Computed values

Calculations on AuIrLa3 (space group Cmcm, #63) with r²SCAN+SOC yield a density of states within about 0.2 eV of the Fermi level of 0.830 states/eV per atom.
With HSE, we obtain for the (001) surface of AlCu2Co2 (space group I4/mmm, #139) (d_slab = 14.2 Å) a density of states within about 0.2 eV of the Fermi level of 0.246 states/eV per atom, a spin polarisation near the Fermi level of -1.99 % and a largest spin moment on one atom of 1.685 μB.
With v2-sregTM, we obtain for AlRh2Mo (space group P4/mmm, #123) a density of states within about 0.2 eV of the Fermi level of 0.379 states/eV per atom and a mean Fermi velocity of 5.241 10⁵ m/s.
With r²SCAN, we obtain for the (10-10) surface of Sn2Ni2ScLa (space group P-3m1, #164) (d_slab = 3.8 Å) a density of states within about 0.2 eV of the Fermi level of 1.371 states/eV per atom.
With GGA-PBEsol, we obtain for the (100) surface of Rb3O4F (space group I4/mmm) (4.0 Å film) a density of states within about 0.2 eV of the Fermi level of 1.475 states/eV per atom.
Calculations on the (010) surface of IrY2Si (space group Amm2, #38) (d_slab = 4.1 Å) with optB88-vdW yield a density of states within about 0.2 eV of the Fermi level of 0.885 states/eV per atom.
With HISS, we obtain for a (100)-oriented film of Ti2C (film thickness ~10 Å) a density of states within about 0.2 eV of the Fermi level of 0.650 states/eV per atom.
With GGA-PBEsol, we obtain for the (110) surface of MgBa5 (space group P4/mmm, #123) (d_slab = 6.1 Å) (remark: doubtful) a density of states within about 0.2 eV of the Fermi level of 1.500 states/eV per atom.
With mBEEF, we obtain for the (110) surface of ZnNi2V (space group P4/mmm, #123) (d_slab = 9.0 Å) a density of states within about 0.2 eV of the Fermi level of 0.719 states/eV per atom.
Calculations on Zn3PdY3Si2 (space group P-62m, #189) with HLE17 yield a density of states within about 0.2 eV of the Fermi level of 0.431 states/eV per atom.
With HSE, we obtain for the (101) surface of SnSr4P (space group P4/mmm, #123) (d_slab = 4.4 Å) a density of states within about 0.2 eV of the Fermi level of 0.500 states/eV per atom.
With r²SCAN+SOC, we obtain for Sn2InCu (space group P4/mmm, #123) a density of states within about 0.2 eV of the Fermi level of 0.413 states/eV per atom.